Calculated properties

| formula | symmetry | system | method | remark | result |
|---|---|---|---|---|---|
| amorphous In2O3 (a-In2O3) | - | O atom (bonded to 3 In; 3.49 Å from the defect) at interstitial H (charge +1; as a hydroxyl; nearest metals In at 2.7 Å, In at 2.7 Å, In at 2.7 Å, In at 3.2 Å and In at 3.8 Å) | r2SCAN | not checked against measurements; a learned potential made the glass; the structure isn't a minimum in HSE06; without the cell's charged background, about 0.2 eV higher per unit of positive charge; with the core hole its sign may differ | O 1s XPS binding energy shift (initial-state approximation) referenced to the mean of all O sites in the defect-free film -0.24 eV; ΔE_B(O 1s, initial state) with respect to the same site in the defect-free cell 0.01 eV |
| amorphous In-Ga-Zn oxide (In:Ga:Zn = 5:1:3) | - | O atom (bonded to 4 In; 3.09 Å from the defect) at an O vacancy holding two H (charge 0; as two H on metals; the missing O was bonded to 2 In and 2 Zn; nearest metals In at 2.1 Å, Zn at 2.3 Å, In at 2.4 Å, Zn at 2.6 Å and Zn at 3.7 Å) | r2SCAN | not checked against measurements; a learned potential made the glass; with the core hole its sign may differ | O 1s XPS binding energy shift (initial-state approximation) referenced to the mean of all O sites in the defect-free film 0.11 eV; ΔE_B(O 1s, initial state) with respect to the same site in the defect-free cell -0.10 eV |
| bare α-Al2O3(0001) | - | band of the C-H stretch of CH3 bonded to N (the lower in wavenumber of 2 such; 4 modes per cell) at the reacting site after the step SiMe2(NMe2)2 → SiMe2(NMe2)* + NMe2*, 1.4 nm² cell | PBEsol | not checked against measurements; other bonds also changed, which the equation doesn't show; the product may have lower forms; rough, from few k-points | in-plane IR intensity per cell (x + y) 560 km/mol |
| Ru(0001)-(2×2) with 0.25 ML of O in hcp sites | - | Cl atom (in Cl4W; bonded to W, and to 2 Ru of the surface; Cl-W 2.75 Å, Cl-surface Ru 2.52 Å) of reacted WCl6 (split into Cl4W (on O and Ru) and 2 × Cl (on Ru)), at a coverage of 0.99/nm² | PBEsol ΔSCF on r2SCAN+rVV10 geometries | not checked against measurements; other products may be lower | ΔBE(Cl 2p3/2) vs. Cl bonded to W in WCl6(g) (adsorbate-free surface work function Φ added) -1.80 eV |
| TMGa adsorbed on the clean Au(111) surface | - | coverage 0.86 per nm², reacted: split into GaC2H6 (on Au) and CH3 (on Au), 1 Ga-C bond opened | rev-vdW-DF2 | the same calculation in r2SCAN+rVV10 missed its lab check; the real surface's reconstruction is left out; other products may be lower | ΔE_ads, reactive, from the gas phase (exothermic < 0) -0.67 eV |
| bare W(110) | - | band of the W-O stretch of O bonded to Mo and three W (mixed with the antisymmetric W-O stretch of O bonded to Mo and three W; antisymmetric Mo-O stretch of O bonded to Mo and three W; the 3rd highest in wavenumber of 3 such; one mode per cell) at the reacting site after the step MoO2Cl* → MoO2* + Cl* (earlier: MoO2Cl2 dissociates at its bond to Cl), 1.1 nm² cell | rev-vdW-DF2 | not checked against measurements; other bonds also changed, which the equation doesn't show; the product may have lower forms | infrared band strength per cell for out-of-plane polarisation 0.0 km/mol |
| atomic Mo adsorbate on Si-terminated Mo3Si(110) with a preadsorbed Si density of 17.7 per nm² | - | periodic surface cell of 1.35 square nanometres | RPBE//rev-vdW-DF2 | the same calculation in rev-vdW-DF2 missed its lab check on clean surfaces; the surface itself rearranges; an adsorbed state may be short-lived; the search may have missed a lower arrangement of the layer | ΔE_form vs. Mo(s) 0.40 eV; coverage-induced change in adsorption energy from the clean surface (positive if weaker) -0.70 eV |
| indium gallium oxide (amorphous, 1 In per 2 Ga) | - | O atom (neighbours Ga at 1.85 Å (which has 4 O), Ga at 1.86 Å (5 O), In at 2.20 Å (4 O); 3.64 Å from the defect) at an O vacancy holding one H (charge 0; as H on metal; the missing O was bonded to 1 In and 3 Ga; nearest metals Ga at 1.4 Å, Ga at 2.2 Å, In at 2.3 Å, Ga at 2.7 Å and Ga at 3.3 Å) | HSE06 on r2SCAN geometries | not checked against measurements; a learned potential made the glass; it may ionize in a larger cell; this form is never the stable one in HSE06 | ¹⁷O a_iso -78.1 MHz; ¹⁷O hyperfine coupling A_xx (smallest-magnitude principal value) -71.2 MHz; ¹⁷O hyperfine tensor eigenvalue of second-largest magnitude -71.5 MHz; ¹⁷O hyperfine principal value (largest in magnitude) -91.7 MHz |
| a C vacancy near the interface of SiO2 on 4H-SiC(1-100) | - | 5.6 Å into the 4H-SiC from interface 1, at a site bonded to 4 Si | HSE06 | one site in one model; this method missed its lab check | ε(-1/-2) − E_VBM, 4H-SiC 2.74 eV; depth of the -1/-2 charge transition level below the conduction band edge of 4H-SiC 0.39 eV; defect level (-1/-2) above E_V of a-SiO2 4.90 eV; depth of the (-1/-2) defect level below the conduction band edge of amorphous SiO2 2.57 eV |
| (101) surface of α-cristobalite SiO2 with a single-silanol density of 4.9 nm⁻² | - | etch step (*CH2)Si(CH3)3 + HF(g) + H2O(g) → *CH3 + H2O(g) + SiF(CH3)3(g) (HF breaking the last Si-C back bond, with H2O as the proton's relay), lateral cell size: 1.63 nm² | r2SCAN+rVV10 | - | change in zero-point energy from the adsorbed reactant to the transition state -0.03 eV; zero-point vibrational energy (ZPVE) contribution to the transition state energy relative to isolated reactants 0.16 eV; ΔZPE for co-adsorption of both molecules prior to reaction 0.19 eV; vibrational zero-point energy of the separated products relative to that of the separated reactants 0.10 eV |
| missing oxygen atom in amorphous Ga-Zn oxide with an Ga-to-Zn atomic ratio of 1:5 | - | - | r2SCAN | a learned potential made the glass; not checked against measurements; the RPA puts such levels lower in energy | spread (σ) between samples of the ε(+2/0) level, each charge at its own most stable site 0.16 eV |
| cubic yttrium oxide | - | O interstitial neighboring Ge at the Y position, charge +1, on the Y site with 6 O at 2.25 to 2.33 Å, atom: Y with 7 O at 2.18 to 2.69 Å, 2.7 Å from the defect | r2SCAN ΔSCF | such values missed their lab check, which had only other elements | ΔE_B(Y 3d) relative to the same site in the perfect lattice 0.28 eV; Y 3d core-level shift with respect to the site-averaged pristine bulk value 0.25 eV; initial-state component of the yttrium 3d XPS chemical shift, referenced to the same crystallographic site in the defect-free host 0.28 eV; core-hole screening component of the yttrium 3d XPS chemical shift vs. the same crystallographic site in the defect-free crystal 0.00 eV |
| surface-bound Al(N(CH3)2)Cl on the (10-11) facet of Ni2Al3 terminated by aluminum atoms | - | - | rev-vdW-DF2 | - | net adsorbate charge (Bader partitioning of the electron density) -0.68 e; ΔΦ upon adsorption (1 adsorbate per 1.21 nm²) 0.31 eV; maximum harmonic vibrational wavenumber of the adsorbate 2992 cm^-1 |
| wurtzite gallium nitride | - | P at the N position neighboring As at the N position, charge +1, C1 symmetry, atom: the defect's P, with 4 Ga as neighbours | r2SCAN | - | ω_E (stiffest axis, all other atoms clamped) 440 cm^-1; middle principal Einstein frequency of the atom with the rest of the lattice held fixed 429 cm^-1; lowest vibrational wavenumber from the single-atom partial Hessian (all other atoms frozen) 354 cm^-1 |
| (CH3)2NNH2(ads) → CH3N(CH2)NH2(ads) + H(ads) on MeCp-covered Ir(111) (1.9 MeCp/nm²) | - | periodic surface cell of 1.61 square nanometres | RPBE//rev-vdW-DF2 | - | activation energy from the adsorbed reactant 1.11 eV |
| one fluorine atom introduced into the amorphous Ti47N33O20 structure | - | one supercell, highest-energy transition state of the easiest percolating path, with Ti atoms at 1.94, 1.97 and 2.01 Å, ZPE not included | PBEsol on rescaled r2SCAN geometries | not checked against measurements; the glass itself settled at a saddle, which makes this unsure; for H in metallic glasses such barriers are mostly above the measured ones; a learned potential made the glass | activation energy Q_p for permeation from gaseous F2 on a per-atom basis -1.62 eV |
| wurtzite aluminum nitride | P6_3mc | Y at the Al position neighboring Hf at the Al position, charge 0, spin 1/2, about C1 symmetry, nucleus: N with 2 Al at 1.82 to 1.84 Å, 1 Hf at 2.02 Å and 1 Y at 2.19 Å, 2.02 Å from the atom with the most spin | PBEsol on HSE06 geometries | - | ¹⁴N isotropic hyperfine coupling constant 1.76 MHz; dipolar hyperfine coupling T of ¹⁴N (A∥ = A_iso + 2T) 1.71 MHz; ¹⁴N nuclear quadrupole coupling constant 0.90 MHz; spin density integrated over the atom's Voronoi cell 0.056 electrons |
| cubic AlAs (aluminum arsenide) | F-43m | As recoil, 144-atom cell, T = 0 K, struck atom bound to 4 Al atoms, initial momentum tilted about 3° from [100] and 52° from the direction of a bonding partner, Al atom 4.3 Å forward along the recoil axis at a lateral offset of 1.9 Å | r2SCAN molecular dynamics | not checked against measurements | total formation energy of the relaxed defects left by a recoil of 13.1 eV 5.72 eV; total formation energy of the relaxed defects left by a recoil of 14.3 eV 7.82 eV |
| an α-In2Se3-type monolayer of Ga2S2Se (S-Ga-S-Ga-Se from the bottom) | - | the polar form is the one with its fourfold metal below, uniform polarization reversal at fixed lattice | LDA | not checked against measurements | switching barrier from the polar form 133.11 meV per 5-atom cell; energy barrier for back-switching from the reversed polarization 101.92 meV per 5-atom cell |
| gaseous GeCl3(OH) | - | name: trichloro(hydroxy)germane | G0W0@ωB97X-D3(BJ)//ωB97X-D3(BJ) | - | ionisation energy of occupied level 7, counted from the highest, degenerate levels grouped 14.9 eV; ionisation energy of occupied level 8, counted from the highest, degenerate levels grouped 15.0 eV; ionisation energy of occupied level 9, counted from the highest, degenerate levels grouped 17.0 eV; ionisation energy of occupied level 10, counted from the highest, degenerate levels grouped 19.4 eV |
| hexagonal NbSi2 (niobium disilicide) | P6_222 | Zn interstitial defect | PBEsol on r2SCAN geometries | not checked against measurements | Zn defect formation energy (reference: elemental bulk Zn) 3.34 eV |
| diamond cubic Si | Fd-3m | Ge on Si's site next to S on Si's site, charge +1, spin 1/2, about C3v symmetry, nucleus: Si with 4 Si at 2.35 to 2.36 Å, 7.97 Å from the atom with the most spin, mean of 3 alike | PBEsol on HSE06 geometries | - | spin density integrated over the atom's Voronoi cell 0.008 electrons |
| gaseous AsMe2(SiMe3) | - | name: dimethyl(trimethylsilyl)arsine | binary-encounter-Bethe (BEB) theory on Hartree-Fock orbitals with an ωB97M-V threshold | not checked against measurements | electron energy E_max at peak ionization cross section 68 eV |
| clean SnO2(110) (rutile) | - | reaction Sn(CF3COO)3* + CF3COOH(g) → Sn(CF3COO)4* + H* (on O) at a top Sn atom (originally bonded to 5 O), in-plane supercell area: 1.29 nm2 | r2SCAN+rVV10 | not checked against measurements; a state may be metastable; crowded by its periodic images; sensitive to the slab's thickness | reaction energy for uptake of the ligand -0.54 eV |
| antipolar o-HfO2 (Pbca) with 12.5% Gd cation substitution compensated by 3.12% vacancies on the O sublattice | - | in-plane cell vectors of the polar phase's (111) plane scaled by +2% biaxial strain, own orientation of lowest energy, one special quasi-random Hf28Gd4O62 cell | r2SCAN+rVV10 | not checked against measurements | smallest of the three pseudocubic lattice parameters 5.100 Å; intermediate pseudocubic lattice constant 5.158 Å; largest pseudocubic lattice parameter 5.269 Å |
| intermediate of the gas-phase reaction Ru(C2H5)Cp(CO)2 + Si(OH)(CH3)(OSiH3)2 → Ru(OSi(CH3)(OSiH3)2)Cp(CO)2 + C2H6 | - | singlet, in which the incoming O or N is bound to a CO's carbon, off the path; second reactant: a molecular model of a silanol beside a methyl; surface modeled: a low-k organosilicate | ωB97X-D3(BJ) | - | ruthenium–carbon distance for the bond that the reaction cleaves 2.58 Å; Mayer bond order of the reaction's scissile Ru–C bond 0.25; hydrogen–oxygen distance for the bond that the reaction cleaves 3.44 Å; Mayer bond order of the reaction's scissile H–O bond 0.00; separation of the ruthenium and oxygen atoms between which the reaction forms a bond 2.88 Å; Mayer bond order for the ruthenium–oxygen bond established in the course of the reaction 0.00 |
| (0001)-oriented wurtzite-phase ZnO, surface-hydroxylated to 5.6 bridging OH groups/nm² | - | F atom (bonded to C; one of 6 alike) of intact adsorbed hexafluoroacetylacetone (enol), at a coverage of 0.92/nm² | r2SCAN ΔSCF on r2SCAN+rVV10 geometries | not checked against measurements; the slab has an unscreened polarization field; a bond of the surface opens | core-level F 1s binding-energy shift relative to F bonded to C in gaseous Hhfac, a mean over 6 such atoms -3.30 eV; initial-state part of the F 1s shift (relative to F bonded to C in gaseous Hhfac, a mean over 6 such atoms) -2.17 eV; final-state (screening) part of the F 1s shift (relative to F bonded to C in gaseous Hhfac, a mean over 6 such atoms) -1.13 eV |
| cubic ZrN (zirconium nitride) | Fm-3m | substitutional V on the Zr site at the coherent (111) twin boundary with the mirror plane on the cation layer | RPBE on r2SCAN geometries | not checked against measurements; this method finds another magnetic state | E_seg at the site nearest the fault plane, negative for binding 0.467 eV; minimum segregation energy among sites near the fault, negative if attractive 0.027 eV |
| amorphous oxide with a metal composition of In:Ga:Zn = 1:3:2 | - | O atom (neighbours Ga at 1.80 Å (which has 4 O), Ga at 1.86 Å (4 O), Zn at 2.05 Å (5 O); 3.01 Å from the defect) at an O vacancy (charge 0; the missing O was bonded to 1 In and 2 Ga; nearest metals Ga at 1.8 Å, In at 1.8 Å, Ga at 2.8 Å, Ga at 3.3 Å and Zn at 3.3 Å) | r2SCAN ΔSCF | not checked against measurements; a learned potential made the glass | O 1s XPS binding energy shift vs. the mean over O atoms in the defect-free film -0.82 eV |
| hexagonal Zr (zirconium) | P6_3/mmc | substitutional Os atom | RPBE on r2SCAN geometries | not checked against measurements | Os defect formation energy (reference: elemental bulk Os) 0.33 eV |
| La–Ce co-doped polar o-phase Hf0.5Zr0.5O2 (Pca2_1) with La on 6.25% and Ce on 3.12% of cation sites, compensated by vacancies on 1.56% of O sites | - | 0 GPa, one Zr15Hf14La2CeO63 quasirandom supercell, spatially uniform +P to −P switching, cross-plane oxygen motion through Pbcm | LDA | not checked against measurements | polarisation switching barrier 136.7 meV per formula unit; reaction energy of polarization switching, E_final − E_initial, without dopant rearrangement 0.5 meV per formula unit; P_s along c (ΔP/2) 69.2 μC cm⁻² |
| H3PO4-assisted hydrolysis of the Si–O bond in SiF3-OAl(OH)2(H2O) (aluminum silicate cluster model) in aqueous solution | - | plus 3 explicit H2O, etchant conc. 1 M, proceeding associatively | ωB97M-V/SMD//B3LYP-D4 | this method missed its lab check; in ωB97M-V/SMD it lies below a neighboring minimum, so is no barrier from that side; includes the metal's uptake of water; the metal may hold too few waters; forms with a further bridge, which can be much lower, were left out | G_rel of the 3rd TS (H transfer, T = 25 °C, zero at separated reactants) -27.6 kJ/mol |